When an O vacancy with added H near the interface of amorphous HfO2 on amorphous In2O3 (2.4 Å into the amorphous In2O3 from interface 1) is calculated with HSE06 hybrid DFT (remark: one site in one model; a lower structure may be missing; the passivant doesn't stay bonded at the defect; includes a wider rearrangement of the stack; not checked against measurements), the H dissociation energy to interstitial H 4.9 Å into a-In$_{2}$O$_{3}$, E$_{F}$ at the VBM of a-In$_{2}$O$_{3}$ is -0.74 eV, the H binding energy relative to interstitial H 4.9 Å into a-In$_{2}$O$_{3}$, positive if bound, E$_{F}$ at midgap of a-In$_{2}$O$_{3}$ is -0.74 eV and the E$_{b}$(H) referenced to H interstitial 4.9 Å inside a-In$_{2}$O$_{3}$, bound > 0, E$_{F}$ = E$_{C}$ of a-In$_{2}$O$_{3}$ is -0.74 eV.